First-principles data

SevenNet-l3i5 (machine-learned potential) predicts that LiErS2 (R-3m) has an average volume per atom of 20.1 Å3/atom.
HSE06 predicts that the La_Ca defect (9-fold site) in Ca5CdCu2 (Fmmm, #69) (1 in 20) has a N(E) within ~0.4 eV of EF of 0.594 states/eV per atom.
HSE06 predicts that the (11-20) surface of Pb4SSe4Sn (R3m, #160) (8.5 Å film) has an ionization potential of 4.80 eV.
r2SCAN+rVV10 gives Cl3INV (P-1, #2) a computed band gap of 1.30 eV.